DFT results

We ran r2SCAN+rVV10 on NdTe2 (neodymium ditelluride) (P4/nmm) and found that its D_calc is 7.22 g/cm^3, its formation energy ΔEcp relative to the most competing phases is 12 meV/atom and its electronic DOS g(EF) is 0.18 per eV per atom.

When pyrite-type platinum dinitride is calculated with r²SCAN, the D_calc is 13.23 g/cm^3, the formation energy ΔEcp relative to the most competing phases is 359 meV/atom and the E_coh per atom is 4.74 eV/atom.

When Na2SiO3 (Cmc21) is calculated with r²SCAN, the D_calc is 2.67 g/cm^3, the formation energy ΔEcp relative to the most competing phases is -47 meV/atom and the E_coh per atom is 5.11 eV/atom. Measurements on it find a density of 2.61 g/cm³ (298 K).

When Ba2TaSbO6 (R3) is calculated with r²SCAN, the D_calc is 6.91 g/cm^3, the formation energy ΔEcp relative to the most competing phases is 110 meV/atom and the E_coh per atom is 5.90 eV/atom.